Simulation summary

With WC, we obtain for tetragonal TaNi intermetallic (space group P4/mmm, tetragonal) a mean density of states in a window of roughly ±0.2 eV centred on E_F of 0.929 states/eV per atom, a Fermi velocity averaged over the Fermi surface of 4.537 10⁵ m/s, a Hill shear modulus of 70.51 GPa, a VRH Young's modulus of 192.9 GPa, a C11 of 358.9 GPa and a C12 of 173.3 GPa.
With MS0, we obtain for cubic MgScIrSi (magnesium scandium iridium silicide) (space group F-43m, cubic) a harmonic mean of the directional hole effective masses of 0.417 m_0.
Calculations on α-Pd3Nb (-1.5% biaxial strain in the (110) plane, other dimensions held) with r²SCAN yield an average nearest-neighbour interatomic distance of 2.717 Å, a shortest center-to-vertex distance in the Nb coordination polyhedron of 2.717 Å and a longest Nb bond length in the first coordination shell of 2.767 Å.
With HSE, we obtain for tetragonal ordered In0.5Ga0.5Ni (space group P4/mmm, tetragonal) a wavenumber of the lowest-lying optical phonon at the Brillouin zone centre (negative if imaginary) of 108.3 1/cm.
Calculations on SrCa2PbTeSe3 (space group Pm) with r²SCAN-L yield an E_mix (ref. SrCa2PbTe4 and SrCa2PbSe4, both P2/m) of 22.33 meV atom⁻¹.
With HSE, we obtain for trigonal CaNi2As2 (calcium nickel arsenide) (space group P-3m1, trigonal) a mean density of states in a window of roughly ±0.2 eV centred on E_F of 0.449 states/eV per atom.
Calculations on trigonal MgLaPt2Al2 intermetallic (space group P-3m1, trigonal) with rev-vdW-DF2 yield a V/N of 20 Å³ per atom.
Calculations on rhombohedral VFe4AlSn2 intermetallic (space group R-3m, rhombohedral) with DFT-LDA yield a mean density of states in a window of roughly ±0.2 eV centred on E_F of 0.503 states/eV per atom.
With SevenNet-0 (machine-learned potential), we obtain for Sc6TeO12 (space group R-3) a V/N of 12 Å³ per atom.
With GGA-PBEsol, we obtain for orthorhombic NbInGa intermetallic (space group Cmcm, orthorhombic) a wavenumber of the lowest-lying optical phonon at the Brillouin zone centre (negative if imaginary) of 74.04 1/cm.
Calculations on monoclinic BiScSe2Cl2 (space group Cm, monoclinic) with DFT-LDA yield a harmonic mean of the directional hole effective masses of 2.685 m_0.
Calculations on Ba3Lu4O9 (space group R3) (+0.75% uniaxial strain along [1-100]) with r²SCAN yield a ⟨ε_⊥⟩ of -0.202 %.